- zinc oxide (ZnO), +2% uniaxial strain along [1-100]: PW91 computed VBM–CBM gap 0.91 eV; vs lab value: unstrained ZnO (hexagonal, P63mc): band gap 3.3 eV